DFT results

crystal & space group & case & theory & remark & result \\
\hline
butanal adsorbed on Si(100)-(2×1), with one Cl on each dimer atom & - & coverage 0.85 per nm², reacted: its O on 1 Si, 1 of its C on 1 Si, inserted into a surface bond, and in the surface 1 Si-Si bond opened & RPBE-D3//r²SCAN+rVV10 & not checked against measurements; other products may be lower & adsorption energy of the reacted state relative to the gas-phase molecule (negative if exothermic) -0.49 eV \\
ZnGaInO$_4$ & P2/m & Sn$_{Ga}$-Va$_{O}$ associate, ordered cation arrangement, at the O site with 2 Ga and 2 Zn nearest neighbours, mean distance 1.99 Å, net magnetization 0 μB in charge state +3 and 1 μB in charge state +2, metastable structure in charge state +3 & r²SCAN & one charge is never the lowest (negative U); the pair isn't bound at some charges; one charge would lose its carrier to a band; this method missed its lab check & (3+/2+) defect level above the top of the valence band -0.06 eV; (3+/2+) defect level below the bottom of the conduction band 1.86 eV \\